Simulation summary

Within PET-OMat-S (machine-learned potential), tetragonal ordered In₀.₂Ga₀.₈P [I4̄m2] is found to have a bulk modulus of 72 GPa.
Cd2Hg2SSe3 [Amm2] was studied in GGA-PBEsol, where its bulk modulus equals 54 GPa.
Within Stillinger-Weber (force field), CdZn2Se2Te [P3m1] is found to have a bulk modulus of 63 GPa.
tetragonal TiIr₂Ga [I4/mmm] was studied in HSE, where its bulk modulus equals 261 GPa.
Within r²SCAN, monoclinic Pd₃Se₄ [C2/m] is found to have a bulk modulus of 80 GPa.
monoclinic Sr₄Pd₃AuZn₄ [Pm] was studied in GGA-PBEsol, where its bulk modulus equals 61 GPa.
monoclinic LaNb₂O₆ [C2/m] was studied in GGA-PBEsol, where its bulk modulus equals 134 GPa.
Within MACE-MPA-0 (machine-learned potential), tetragonal MnFeCu₂Te₄ [P4̄2m] (remark: not the ground state) is found to have a bulk modulus of 21 GPa.
Within SevenNet-0 (machine-learned potential), orthorhombic ordered PbSe₀.₂₅Te₀.₅S₀.₂₅ [Cmmm] is found to have a bulk modulus of 37 GPa.
Within PET-OMAD-S (machine-learned potential), Al5AsSe4 [Immm] is found to have a bulk modulus of 65 GPa.
Within r²SCAN, monoclinic InAl₂As₂Sb [Cm] is found to have a bulk modulus of 63 GPa.
Within SG4, rhombohedral Y₃In₃ZrTe₈ [R3̄m] is found to have a bulk modulus of 28 GPa.
Within r²SCAN, orthorhombic TaCo₆Al₅ [Cmmm] (remark: doubtful) is found to have a bulk modulus of 190 GPa.
tetragonal NiBiO₄ [I4₁md] was studied in MACE-MPA-0 (machine-learned potential), where its bulk modulus equals 102 GPa.
tetragonal FeCo₃Ni₁₂ [P4/mmm] was studied in GGA-PBEsol, where its bulk modulus equals 230 GPa.
Within HSE, orthorhombic RuNiGaAl [Pmmm] is found to have a bulk modulus of 205 GPa.
Within PET-OMat-S (machine-learned potential), triclinic Pd₂Au₈InSn [P1̄] is found to have a bulk modulus of 122 GPa.
monoclinic FeCu₄Se₃S [Cm] was studied in MACE-MPA-0 (machine-learned potential), where its bulk modulus equals 55 GPa.
Within PET-OMat-S (machine-learned potential), orthorhombic Zr₃PAs [Cmcm] is found to have a bulk modulus of 120 GPa.
Within MACE-MPA-0 (machine-learned potential), monoclinic Co₂Ni₃Pd₃ [P2/m] is found to have a bulk modulus of 181 GPa.
YHf2N3 [P-3m1] was studied in GGA-PBEsol, where its bulk modulus equals 243 GPa.
rhombohedral Hf₂PtNiSi₂ [R3m] was studied in HSE, where its bulk modulus equals 168 GPa.
Within GGA-PBEsol, hexagonal Nb₂W₅C₇ [P6̄m2] is found to have a bulk modulus of 368 GPa.
cubic TaRuCoZn [F4̄3m] was studied in SevenNet-0 (machine-learned potential), where its bulk modulus equals 204 GPa.
orthorhombic Fr₄RbBr₅ [Immm] was studied in GGA-PBEsol, where its bulk modulus equals 12 GPa.
orthorhombic LiCu₂Ag₂Zn₄ [Immm] was studied in SevenNet-0 (machine-learned potential), where its bulk modulus equals 80 GPa.
Within GGA-PBEsol, cubic barium oxide [F4̄3m] is found to have a bulk modulus of 55 GPa. In the lab, BaO (6-coordinated, Fm-3m) shows a bulk modulus of 66.2 GPa.
Fe5B2Ge [I4/mcm] was studied in MACE-MPA-0 (machine-learned potential), where its bulk modulus equals 193 GPa.
monoclinic Ta₃Ir₂PdGaAlIn [Pm] was studied in PET-OMAD-S (machine-learned potential), where its bulk modulus equals 206 GPa.
orthorhombic Ca₃Cu₂O₅ [Immm] was studied in SevenNet-0 (machine-learned potential), where its bulk modulus equals 108 GPa.
rhombohedral HfZrIrW₃ [R3m] was studied in GGA-PBEsol, where its bulk modulus equals 242 GPa.
Within PET-OMat-S (machine-learned potential), HfFeIrGa [F-43m] is found to have a bulk modulus of 190 GPa.